At the r2SCAN meta-GGA level, rock-salt CdSe (at 0.5 GPa) (remark: doubtful: the average over energy may be far from the value at the Fermi level itself, and can even change the other way) shows a density of states within about 0.2 eV of the Fermi level of 0.172 states/eV per atom and a mean Fermi velocity of 3.159 10⁵ m/s. At the optB86b-vdW level, Sc2MoAlGa2 (C2/m) (remark: doubtful: it includes the strain energy of another functional's geometry) shows a formation energy of -0.46 eV/atom. According to BEEF-vdW, HfNbVN3 (P312) has a net magnetic moment of 0.16 μB/atom. At the WC level, HgPbCl6 (R-3) shows a calculated band gap of 0.65 eV. According to WC, SrLaAgIn (F-43m) has a formation energy of -0.37 eV/atom. At the HSE06 hybrid DFT level, Pb2Zn2STe2Se (Pm) (remark: doubtful) shows a hole mass (harmonic mean over directions) of 0.628 m_e. At the HSE06+D3 level, TePI (P3m1) shows a volume of 29.3 Å³/atom. According to r2SCAN+D4, ZnAg (P4/nmm) (remark: doubtful) has a mean Fermi velocity of 11.81 10⁵ m/s. At the r2SCAN meta-GGA level, MgLa2SiO6 (I4/m) (under biaxial strain of -2.4% in the (001) plane) shows a lattice constant a of 5.246 Å, a lattice constant c of 7.790 Å, a density of 6.603 g/cm³, a mean distance to the nearest neighbour of 1.950 Å, a shortest distance from Si to its first shell of neighbours of 1.761 Å and a longest distance from Si to its first shell of neighbours of 1.827 Å. According to DFT (PBEsol), WCu4 (R-3m) (remark: without LO-TO splitting) has a highest zone-center phonon frequency of 254 cm-1. At the DFT (PBEsol) level, CdSnZn2Te4 (I-4) shows a mean electron effective mass of 0.23 m_e. At the r2SCAN meta-GGA level, CdHgZn2Se4 (P-42m) shows a hole mass (harmonic mean over directions) of 0.183 m_e. According to WC, NbCu2 (Immm) has a formation energy of 0.11 eV/atom. At the r2SCAN meta-GGA level, Rb2PdOSe (Imm2) shows a volume of 24.1 Å³/atom. At the HSE06 hybrid DFT level, CsTe (Pbam) shows a calculated band gap of 1.81 eV. At the HSE12 level, PbGe2Te3 (Cm) (remark: doubtful) shows a hole mass (harmonic mean over directions) of 0.108 m_e.